Q: What does GGA-PBEsol give for cobalt diffusion along the (20-21)[1-210] symmetric tilt grain boundary in hexagonal close-packed ruthenium (remark: the same calculation in r2SCAN missed its lab check)?
A: The segregation energy from its most stable site in bulk Ru (negative if bound) is -0.34 eV.